## LiAgPbF6 (space group P312)
r2SCAN+SOC results
CBM effective mass: 0.76 m_e

## Zn3CdMgS5 (space group R3m, No. 160), +2% uniaxial deformation along [1-100], cell otherwise fixed
r2SCAN results
remark: without LO-TO splitting
highest optical phonon frequency at Γ: 386 cm^-1

## SnLa4S3 (space group I4/mmm, No. 139)
HSE06 results
stiffness matrix element C33: 180.0 GPa
stiffness matrix element C44: 26.00 GPa
maximum zone-centre vibrational frequency of the computational cell: 255.9 cm^-1
ν (Hill average): 0.258
vL (polycrystal): 4.664 km s⁻¹
isotropic aggregate VS: 2.665 km s⁻¹

## TiSiO4 (space group I-4), -1.5% biaxial strain in the (001) plane
PBEsol results
unit-cell parameter a: 5.495 Å

## TaCu3S2Te2 (space group Cmm2, No. 35), uniaxial strain ε = -3% along [010]
r2SCAN results
remark: without LO-TO splitting
highest optical phonon frequency at Γ: 408 cm^-1

## ZrHf2Ca3O9 (space group Cmmm, No. 65)
HSE06 results
formation energy per atom: -3.28 eV per atom

## IrTiSi2 (space group Pmc21, No. 26)
PBEsol results
room-temperature resistivity: 64.5 μΩ cm

## VGe2 (space group Fddd, No. 70)
r2SCAN+rVV10 results
V/N: 14.4 Å³ per atom